Calculated properties

Formula; Space group; Case; Functional; Remark; Result
Hf3Cu2Al7; R-3m, #166; -; MACE-MPA-0 (machine-learned potential); -; bulk modulus B 139 GPa
Pd4Cu5; Immm, #71; -; DFT-PBEsol; without LO-TO splitting; top zone-centre optical mode 248 cm⁻¹
ordered Hg0.4Zn0.6S0.4Te0.6; Imm2, #44; (010) facet, 4.2 Å thick; DFT-PBEsol; -; surface energy σ 0.22 J/m²
Ba2Sr7; -; (10-11) film, about 10 Å thick ({811} on the underlying cubic axes), with Eu for the outermost Sr; DFT-PBEsol; -; "average DOS within approximately ±0.2 eV of the Fermi level 1.458 states/eV per atom; spin polarisation near the Fermi level 5.85 %; largest local magnetic moment (spin contribution) 7.165 Bohr magnetons"
RuAl2; I4/mmm, #139; (101) facet, 14.6 Å thick; DFT-PBEsol; -; surface energy σ 2.48 J/m²
Hf2MnAu9; P4/mmm, #123; -; DFT-PBEsol; -; "average DOS within approximately ±0.4 eV of the Fermi level 0.842 states/eV per atom; spin polarisation near the Fermi level -16.71 %; largest local magnetic moment (spin contribution) 4.233 Bohr magnetons"
In2MnTeO8; Cmmm; (100) surface, 9.9 Å film; DFT-HSE06; doubtful: the k-points may have missed a band edge, or a crossing of bands; ionisation energy 7.04 eV
Ga4Ge4Te3S; Pm; -; DFT (LDA); -; theoretical band gap Eg 0.24 eV